DFT results

Compound, Case, Functional, Remark, Result
monoclinic HfO₂, "Ti_Hf-Liᵢ associate, charge -1, spin 1, about C1 symmetry, nucleus: O with 3 Hf at 2.09 to 2.18 Å and 1 Ti at 2.19 Å, 2.19 Å from the atom with the most spin", r2SCAN on HSE06 geometries, "the sign means little, as η is near 1", quadrupolar coupling constant χ of oxygen-17 -0.58 MHz
reaction Ir(MeCp)(chd)* → Ir(chd)* + (MeCp)* on Ir(211) precovered with 7.7 CO per nm², "1.82 nm² cell, chd: 1,3-cyclohexadiene", harmonic transition-state theory on r2SCAN+rVV10//rev-vdW-DF2, "the same calculation in rev-vdW-DF2 missed its lab check on clean surfaces' barriers; any barrier to entering the layer is left out; may be too fast, as any rise to the separated fragments isn't counted", "log10(sr) at 300 °C, with sr the reactive sticking coefficient without blocking by the layer 0.0"
α-cristobalite SiO₂(101) with a single-silanol density of 4.9 nm⁻², "band of the Hf-O stretch of O bonded to C and Hf (mixed with the bend of OH bonded to Hf and Si; one mode per cell) at the reacting site after the step O-HfCl3* + MeOH → O-HfCl2(OMe)* + HCl (earlier: HfCl4 binds at O-H and loses Cl as HCl), 1.6 nm² cell", r2SCAN+rVV10, "not checked against measurements; the product may have lower forms; less sure, as it couples to atoms that were held", "integrated IR absorption intensity per cell, polarised along the surface normal 5.1 km/mol"
Ru(hfac)2(CO)2 adsorbed on Ru(0001) precovered with 13.2 Al per nm², "1.59 nm² cell, hfac: hexafluoroacetylacetonate", rev-vdW-DF2, the surface itself rearranges; an adsorbed state may be short-lived; the search may have missed a lower arrangement of the layer, "d_min(Ru–Al), adsorbate Ru to surface Al 2.94 angstrom; d_min(C–Al), adsorbate C to surface Al 2.04 angstrom; d_min(O–Al), adsorbate O to surface Al 1.80 angstrom; maximum Ru–C bond distance in the adsorbate 1.94 angstrom; maximum C–O bond distance in the adsorbate 1.44 angstrom; maximum Ru–O bond distance in the adsorbate 2.33 angstrom"